Task: estimate the HISS result for As replacing the dangling-bond Si (backed by two Si and one O) near HfO2 on Si(001) (depth 0.6 Å in the Si, lower (001) face against HfO2, interface 2) (remark: one site in one model; not checked against measurements).
Answer: passivation reaction energy (negative if exothermic) exchanging atoms with grey As and Si (Fermi level at mid-gap of Si) -0.11 eV